Crystal & Case & Theory & Result \\
\hline
CH$_{3}$NCH adsorbed on the Co(0001) surface & - & rev-vdW-DF2 & shortest bond from adsorbate C to surface Co 1.88 Å; shortest bond from adsorbate N to surface Co 1.95 Å; C-H bond length within the adsorbate 1.10 Å; longest C-N bond length within the adsorbate 1.47 Å \\
CH3C(CH2)NCCHN adsorbed on Al/Co-terminated CoAl(110) & - & rev-vdW-DF2 & shortest bond from adsorbate C to surface Co 2.05 Å; shortest bond from adsorbate C to surface Al 1.99 Å; shortest bond from adsorbate H to surface Co 1.71 Å; shortest bond from adsorbate N to surface Al 1.87 Å; shortest bond from adsorbate N to surface Co 1.93 Å; C-H bond length within the adsorbate 1.18 Å \\
COH surface species on a CoSi$_{2}$(111) slab with silicon termination & - & rev-vdW-DF2 & shortest bond from adsorbate C to surface Co 1.79 Å; shortest bond from adsorbate C to surface Si 1.86 Å; C-O bond length within the adsorbate 1.31 Å; O-H bond length within the adsorbate 0.98 Å \\
star-C4 adsorbed on Co/Si-terminated CoSi(100) & star-C4: three bare carbon atoms around a fourth & rev-vdW-DF2 & shortest bond from adsorbate C to surface Co 1.82 Å; shortest bond from adsorbate C to surface Si 1.81 Å; longest C-C bond length within the adsorbate 1.48 Å \\